With r²SCAN+rVV10, we obtain for monoclinic PuK$_3$Br$_7$ in Cm a magnitude of the spin contribution to the plutonium magnetic moment in the presence of SOC of 3.85 μB and a total spin magnetic moment with spin-orbit coupling of 3.86 μB per formula unit.
Calculations on orthorhombic IrRuO$_4$ in Cmmm with r2SCAN yield a magnitude of the spin contribution to the ruthenium magnetic moment in the presence of SOC of 0.52 μB.